Calculated properties

crystal & system & functional & remark & infrared intensity I$_{⊥}$ (per cell, field perpendicular to the surface plane) [km/mol] \\
\hline
amorphous SiO$_{2}$ with 4.1 OH/nm² & band of the antisymmetric C-H stretch of CH2 bonded to C and N (2 modes per cell) at the reacting site after the step O-H* + SiMe3(NEt2) → O-SiMe2(NEt2)* + CH4, 1.5 nm² per periodic cell & r2SCAN+rVV10 & not checked against measurements; one small patch, and a learned potential made the glass; the product may have lower forms & 5.0 \\